formula; symmetry; system; functional; remark; energy of formation [eV]
GeSb2Te4; No. 166; Va_Sb⁰, 28-atom cell, from the pure elements; r2SCAN meta-GGA; -; 0.42
Ge2STe; No. 6; Ge_i⁰, 32-atom cell, from the pure elements; DFT (PBEsol); -; 0.90
Bi3V3N8; No. 6; neutral native vanadium interstitial, 28-atom cell, from the pure elements; AM05; doubtful: it includes the strain energy of another functional's geometry; -1.96
LaH2F; No. 191; Va_F⁰, 32-atom cell, from the pure elements; SevenNet-0 (machine-learned potential); -; 5.38
Ga2Al3P5; No. 8; Va_P⁰ (site 1 of 5), 30-atom cell, from the pure elements; r2SCAN meta-GGA; -; 4.33
TaTi3Si2Ge2; Pmmm; neutral Ta vacancy, 32-atom cell, from the pure elements; PET-MAD-S 1.6 (machine-learned potential); -; 0.73
MnNiP2S6; No. 5; Va_S⁰ (site 2 of 3), 30-atom cell, from the pure elements; rev-vdW-DF2; -; 1.17
HfZr2TiN4; No. 160; Va_Zr⁰ (site 2 of 2), 32-atom cell, from the pure elements; DFT (PBEsol); -; 3.12
GeSi3O8; No. 65; Va_O⁰ (site 2 of 3), 24-atom cell, from the pure elements; PBE+D3(BJ); doubtful: it includes the strain energy of another functional's geometry; 5.24
Ba2ScTaO6; No. 123; Va_O⁰ (next to 2 Sc), 30-atom cell, from the pure elements; DFT (PBE); -; 5.38
HfZrTi2W8; No. 156; W_Ti⁰ (next to 3 Ti, 12 W and 1 Zr), 36-atom cell, from the pure elements; r2SCAN+rVV10; -; 1.11
Ge3Si3N8; Imm2; neutral N vacancy (site 3 of 4), 28-atom cell, from the pure elements; DFT (PBE); -; 2.81
half-Heusler TiPtSn; No. 216; Va_Ti⁰, 24-atom cell, from the pure elements; DFT (PBEsol); -; 3.93
Ta3Nb5N8; No. 6; Va_N⁰ (site 3 of 4), 32-atom cell, from the pure elements; r2SCAN meta-GGA; doubtful: it includes the strain energy of another functional's geometry; 3.08
TiMo2CrB4; No. 38; Va_Mo⁰, 24-atom cell, from the pure elements; DFT (PBE); -; 3.39
Ti2CN; No. 2; Va_Ti⁰ (next to 3 C and 3 N), 32-atom cell, from the pure elements; PET-OMAD-S (machine-learned potential); -; 6.15